Calculated properties

| Crystal | Symmetry | Method | Valence-band separation E_v1 − E_v2 [eV] |
|---|---|---|---|
| GeSb4Te6S | P-3m1 | r²SCAN+rVV10 | 0.35 |
| tetragonal Ag₃CrO₄Cl | P4/nmm, no. 129 | r²SCAN | 0.00 |
| monoclinic NaEr(SO₄)₂ | P2₁/m, no. 11 | r²SCAN | 0.00 |
| tetragonal ordered Rb₀.₅K₀.₅LiS | P4mm, no. 99 | r²SCAN | 0.00 |
| triclinic BaLa₂(TeO₆)(O₂) | P1̄, no. 2 | r²SCAN | 0.53 |
| LiInS2 | Pna21 | r²SCAN | 0.00 |
| HgInAlTe4 | I-4 | r²SCAN+rVV10 | 0.00 |
| trigonal SrSn₂Te₃ | P3̄m1, no. 164 | r²SCAN+rVV10 | 1.15 |
| trigonal KErMgCl₆ | P3̄1c, no. 163 | r²SCAN+rVV10 | 0.00 |
| NaGaSbH | P3m1 | r²SCAN | 0.00 |
| monoclinic barium indate | C2/m, no. 12 | r²SCAN | 0.00 |
| orthorhombic Pb₃UO₆ | Pnma, no. 62 | r²SCAN | 0.00 |
| orthorhombic Cu₅PSe₄Cl₂ | Amm2, no. 38 | r²SCAN | 0.06 |
| tetragonal CsYSe₄ | P4/nbm, no. 125 | r²SCAN+rVV10 | 0.72 |
| tetragonal Li₂AcAlO₄ | I4̄2m, no. 121 | r²SCAN | 0.00 |
| tetragonal KLa₂GaO₅ | I4/mcm, no. 140 | r²SCAN | 0.06 |
| monoclinic PrCrO₄Cl | C2/m, no. 12 | r²SCAN | 0.28 |
| monoclinic LaNb₃O₉ | C2, no. 5 | r²SCAN | 0.00 |
| trigonal ordered Ba₀.₅Sr₀.₅CdOS | P3m1, no. 156 | r²SCAN | 0.00 |
| triclinic C₁₄H₈Cl₄N₂OS | P1̄, no. 2 | r²SCAN+rVV10 | 0.05 |
| TlInBrCl | R3m | r²SCAN+rVV10 | 2.06 |
| Rb4KTl3Cl8 | R-3m | r²SCAN+rVV10 | 0.00 |
| monoclinic Cs₂H₂As₂O₇ | C2/c, no. 15 | r²SCAN | 0.00 |
| rhombohedral Tl₂Zr(BO₃)₂ | R3̄m, no. 166 | r²SCAN+rVV10 | 0.32 |